Simulation summary

crystal, case, theory, remark, result
Pca2_1 ZrO2 (111) slab in vacuum (5 cation layers), "polar axis: c, surface substitution: one O by 2 F, substitutions per face: 4, cell area: 46 Å²", one-shot HSE06 on r2SCAN+rVV10 orbitals and geometries, this method missed its lab check; the k-mesh can miss a band edge, E_vac − E_VBM(bulk) at the positive polar surface 9.28 eV; ionisation energy I from bulk Ev at the surface with negative bound charge 9.96 eV
Pca2_1 HfO2 (101) slab in vacuum (8 cation layers), "slab at +3% equibiaxial strain, polar axis along [001], coverage of 1 OH⁻ (positive face) and 1 H⁺ (negative face) per 39 Å²", one-shot HSE06 on r2SCAN+rVV10 orbitals and geometries, not checked against measurements; sensitive to the arrangement of H; the k-mesh can miss a band edge, ionisation energy EI on the P+ side 7.81 eV; IE of the P⁻ face 6.05 eV; Eea (positively polarised face) 3.17 eV; electron affinity (EA) on the face with negative polarisation charge 1.42 eV; computed electronic band gap (counting any surface states) 4.63 eV
"freestanding Hf0.5Zr0.5O2 membrane with (010) faces and 6 cation layers, derived from the monoclinic P21/c polymorph", "Hf planes alternating with Zr planes, HF coverage: 1 per 27 Å² cell on each face", r2SCAN+rVV10, not checked against measurements; sensitive to the arrangement of H; the k-mesh can miss a band edge, ionisation energy I (mean of top and bottom faces) 7.88 eV; electron affinity referenced to the mean vacuum level of the two surfaces 3.42 eV; computed electronic band gap (counting any surface states) 4.46 eV